| compound | symmetry | case | functional | remark | result |
|---|---|---|---|---|---|
| non-crystalline In–Ga–Zn oxide with [In]:[Ga]:[Zn] = 1:4:1 | - | O atom (bonded to 3 Ga; 3.96 Å from the defect) at interstitial H (charge -1; as a hydroxyl; nearest metals Ga at 2.2 Å, Ga at 2.7 Å, Ga at 2.7 Å, Ga at 2.8 Å and In at 3.0 Å) | r2SCAN meta-GGA | not checked against measurements; a learned potential made the glass; metals trap two of the electrons, and in HSE06 such forms are almost never as stable as charge +1; includes a lasting rearrangement of the glass; without the cell's charged background, about 0.2 eV higher per unit of positive charge; with the core hole its sign may differ | initial-state O 1s core-level binding energy shift relative to the O average in the defect-free film 0.91 eV; ΔEB(O 1s, initial state) with respect to the same site in the defect-free cell 0.57 eV |
| amorphous HfO2 with 6.7 F atoms/nm² | - | Cl atom (bonded to Ti; Cl-Ti 2.20 Å) of intact adsorbed TiCl4, θ = 0.84 nm⁻² | HSE06 ΔSCF on r²SCAN+rVV10 geometries | not checked against measurements; one small patch, and a learned potential made the glass; the surface is metastable, as it has a lower form; a bond of the surface opens | Cl 2p3/2 core-level shift (CLS) from the line of Cl bound to Ti in gas-phase TiCl4 -2.33 eV |
| BiSbTe3 | P2/m | Au at an interstitial site, atomically ordered alloy | DD-RSH-CAM | a lower state may be missing; a further charge may be stable; this method missed its lab check | most positive thermodynamically stable charge state 1 e; q_min (lowest stable charge state) 0.00 e |
| amorphous In-Zn oxide (In:Zn = 1:5) | - | O atom (bonded to 4 Zn; 2.95 Å from the defect) at an O vacancy holding one H (charge +1; as H on metal; the missing O was bonded to 1 In and 3 Zn; nearest metals Zn at 2.0 Å, Zn at 2.2 Å, In at 2.6 Å, Zn at 2.7 Å and Zn at 3.2 Å) | HSE06 on r²SCAN geometries | such values missed their lab check; a learned potential made the glass | C_Q (e²qQ/h) of ¹⁷O -0.95 MHz |
| cubic rocksalt (B1) ZnO with sodium and indium substituting 8.33% and 8.33% of the cations, respectively | - | σ = 0, single SQS configuration, Zn40Na4In4O48 | r²SCAN+rVV10 | this method missed its lab check | energy referenced to the wurtzite polymorph 42.1 meV per formula unit |
| bimolecular oxidative-addition reaction between MoI4(g) and N2H4(g) producing Mo(NH2)2I4(g) | - | - | ωB97X-D3(BJ) | - | q(Mo) (Hirshfeld, product) 0.57 e |
| Sn on the Ga site near the a-SiO2/a-InGaZnO4 heterointerface (interface model 2) | - | 3.5 Å into the amorphous InGaZnO4 from interface 1, at a site bonded to 4 O, Fermi level at the VBM of amorphous InGaZnO4, against grey Sn and α-Ga | HSE06 hybrid DFT | one site in one model; a hybrid's energy for a metal is a doubtful reference; not checked against measurements | ΔEf, charge state +1 -0.58 eV |
| HfSiO4 | I41/amd | F dopant on an O site complexed with H at an interstitial site, charge -1, spin 1/2, about C1 symmetry, nucleus: Hf with 7 O at 2.16 to 2.34 Å and 1 F at 2.26 Å, with the most spin | r²SCAN on HSE06 geometries | this charge is never the stable one | Voronoi atomic spin population ρ 0.533 electrons |
| amorphous In-Ga oxide (In:Ga = 1:5) | - | Ga atom (bonded to 4 O; 3.50 Å from the defect) at interstitial H (charge -1; as H on metal; nearest metals Ga at 1.7 Å, Ga at 1.8 Å, Ga at 2.7 Å, Ga at 3.2 Å and Ga at 3.2 Å) | LAK on r²SCAN geometries | such values missed their lab check; a learned potential made the glass; usually not the lowest form at this charge | ⁷¹Ga NMR quadrupolar coupling parameter C_Q 18.2 MHz |
| a-Zn2SiO4 | - | reaction Si-O + NH3 → Si-NH2 + H-O of one molecule with one Si-O bond, at a representative 1.63 Å Si–O bond, with the attacked Si coordinated by 4 O, and the leaving O by 1 Si and 2 Zn at 124° and 129° to that bond | PBE0-D3(BJ) on r²SCAN+rVV10 geometries | barely checked against measurements; a learned potential made the glass; other bonds change too; probably about 0.2 eV too low, to judge by coupled cluster on molecules; the search is unsure in glasses with a metal; the attacked bond doesn't fully break; counted from a lower form of the glass | saddle-point energy (isolated molecule + pristine glass taken as zero) 1.97 eV |
| OH-covered a-SiO2 with 4.1 OH sites per nm² | - | reaction O-H* + SiH3(NiPr2) → O-SiH2(NiPr2)* + H2 (first ligand exchange), simulation box cross-sectional area: 1.45 nm2 | r²SCAN+rVV10 | this method missed its lab check on barriers; includes a rearrangement after desorption; one patch of a glass that a learned potential made | overall kinetic barrier (largest E_later − E_earlier over all pairs of states, counting desorption) 1.65 eV |
| a free-standing (101) film of 3 cation layers cut from tetragonal (P42/nmc) Hf0.5Zr0.5O2 | - | indexed on a 3.6 × 3.6 × 5.2 Å cell, Hf and Zr in alternate planes, with 4 × (O replaced by 2 F) on each face per 45 Å² cell | HSE06 on r²SCAN+rVV10 geometries | not checked against measurements; it may have no barrier to the lower form; only metastable | surface energy σ (mean of both faces, relative to the crystal and free HF and H2O at 0 K) -0.6 J m⁻²; formation energy relative to bulk monoclinic P21/c and gas-phase HF and H2O at 0 K -162.8 meV per cation; absolute electrostatic potential energy difference between the vacuum regions on either side of the slab 0.06 eV |
| the reaction CH2* → CH* + H* on Al-terminated D023-ZrAl3(110) | - | - | rev-vdW-DF2 | - | C-H separation at the saddle point for the dissociating bond 1.75 Å; rigid-slab imaginary frequency at the first-order saddle point, given as a positive number 952 1/cm; q_Bader(ads) at the TS -2.09 e; zero-point energy contribution to the forward activation barrier -0.17 eV |
| the aqueous cleavage of the Zr-N bond of Zr(OH)3-NHZr(OH)3 (a cluster model of the oxidised surface of a nitride of Zr) by acid hydrolysis with H3O⁺ | - | 3 further explicit waters, etchant at 1 mol/L, hydrolysis | ωB97M-V/C-PCM//B3LYP-D4 | this method missed its lab check; the metal has fewer neighbors than in many solids, so may react far more easily than its film; the metal may hold too few waters; ωB97M-V's barriers on metals are below measured ones; forms with a further bridge, which can be much lower, were left out | log10 k (Eyring, per bond, k in s⁻¹, 25 °C, 1 M etchant) 1.9 |
| Pb2ZrTiO6 | R3m | Ru dopant on a Zr site | DD-RSH-CAM | - | d_min(Ru–O), q = 0 1.86 Å; displacement of Ru from the lattice site in charge state 0 0.20 Å; d_min(Ru–O), q = -1 1.98 Å; displacement of Ru from the lattice site in charge state -1 0.19 Å; d_min(Ru–O), q = -2 2.11 Å; displacement of Ru from the lattice site in charge state -2 0.23 Å |
| SiO2/Si(001) stack (structure 4) | - | Si dangling bond (backed by three O) with added F (charge 0; 4.0 Å into the amorphous SiO2 from the interface; nearest its centre are F at 0.8 Å, Si at 0.8 Å and O at 2.0 Å) in a stack | PBEsol on HSE06 geometries | atoms' shifts narrowly missed their lab check; one small model of the interface | defect-induced initial-state Si 2p core-level shift for one atom 0.8 Å from the defect center 0.66 eV; initial-state contribution to the defect-induced O 1s binding-energy shift ΔEB, averaged over 3 atoms at a distance of 2.0 Å from the defect center 0.16 eV; defect-induced initial-state O 1s core-level shift for one atom 3.0 Å from the defect center -0.03 eV; defect-induced initial-state Si 2p core-level shift for one atom 3.1 Å from the defect center 0.07 eV; defect-induced initial-state Si 2p core-level shift for one atom 3.5 Å from the defect center 0.08 eV; defect-induced initial-state Si 2p core-level shift for one atom 3.6 Å from the defect center 0.08 eV |
| SnSe2-supported ZrSSe layer (S-Zr-Se upward) in AbC BaC registry | - | stacking notation starts at the bottom, capitals mark anions, common in-plane lattice imposed on the layers | optB86b-vdW | not checked against measurements | energy of the valence band top measured from the vacuum level above -6.045 eV; energy of the conduction band bottom with the top-side vacuum level set to zero -5.422 eV |
| bare NiSi(010), in the setting Pnma, whose b is the shortest axis | - | C atom (bonded to 3 H and Al; one of 2 alike) of intact adsorbed AlHMe2, coverage 0.89 per nm² | r²SCAN ΔSCF on r²SCAN+rVV10 geometries | its lab check passed, but had no case like this; the thin slab distorts; the surface is metastable, as it has a lower form; partly dissociated, with a bond stretched by over 18%; at best metastable, as a reacted form is lower | BE(C 1s) relative to the Fermi edge with single-line experimental calibration 283.19 eV |
| the reaction Al(CH3)2(Cp)* → Al(CH3)2* + (Cp)* on Al/Rh-terminated RhAl(110) | - | - | RPBE//rev-vdW-DF2 | an adsorbate's ring lies on the surface, and has nearly left its metal; only an estimate, as no saddle converged | forward barrier Ea,fwd, referenced to the adsorbed reactant 0.13 eV |
| B(CH3)3 + CH3OH → B(CH3)2(OCH3) + CH4 (gas-phase protonolysis) | - | - | transition-state theory with Eckart tunneling on r²SCAN-D4//ωB97X-D3(BJ) | the same calculation in ωB97M-V missed its lab check on rates | log₁₀ of the second-order rate constant (cm³ molecule⁻¹ s⁻¹) in the infinite-pressure limit at 100 °C -23.9; log₁₀ of the second-order rate constant (cm³ molecule⁻¹ s⁻¹) in the infinite-pressure limit at 200 °C -22.0; log₁₀ of the second-order rate constant (cm³ molecule⁻¹ s⁻¹) in the infinite-pressure limit at 300 °C -20.7; log₁₀ of the second-order rate constant (cm³ molecule⁻¹ s⁻¹) in the infinite-pressure limit at 400 °C -19.7 |
| GaN | - | Pb dopant on a Ga site, charge 0, spin 1/2, about C3v symmetry, nucleus: Ga with 4 N at 1.92 to 1.96 Å, 3.96 Å from the atom with the most spin, mean of 6 alike | r²SCAN on HSE06 geometries | the isotropic part lacks core polarization; in a test radical the isotropic part was over 25% off the all-electron value | gallium-69 contact hyperfine constant -16.2 MHz; b(⁶⁹Ga) (axial hf term, A∥ = a + 2b) 0.45 MHz |
| gas-phase dissociation SiCl3(OiPr) → SiCl2(OiPr) + Cl | - | - | CCSD(T)//ωB97X-D3(BJ) | not checked against measurements | bond dissociation energy at 0 K 4.84 eV |
| galena (PbS) | Fm-3m | interstitial Ar | HSE06 hybrid DFT | - | d_min(Ar–Pb), q = 0 2.93 Å |
| amorphous GaZnO_x (Ga/Zn = 1/1) | - | O atom (bonded to 2 Ga and 1 Zn; 3.89 Å from the defect) at interstitial H (charge +1; as a hydroxyl; nearest metals Zn at 2.3 Å, Ga at 2.3 Å, Zn at 2.4 Å, Ga at 2.6 Å and Ga at 2.6 Å) | HSE06 on r²SCAN geometries | such values missed their lab check; a learned potential made the glass; the sign means little, as η is near 1 | C_Q (e²qQ/h) of ¹⁷O 4.77 MHz |